DFT results

With LAK ΔSCF on r²SCAN geometries, we obtain for a Zn atom (neighbours O at 1.96, 2.04, 2.08 and 2.09 Å; H at 1.73 Å; nearest metal Zn at 2.60 Å; 1.73 Å from the defect) at interstitial H (charge -1; as H on metal; nearest metals Zn at 1.7 Å, Zn at 1.7 Å, Zn at 1.8 Å, Zn at 2.8 Å and In at 3.2 Å) in amorphous In-Zn-O with In:Zn = 1:2 (remark: not checked against measurements; a learned potential made the glass; it may ionize in a larger cell; usually not the lowest form at this charge; without the cell's charged background, about 0.2 eV higher per unit of positive charge) a core-level Zn 2p binding-energy shift (relative to its element's mean in the defect-free film) of -0.43 eV.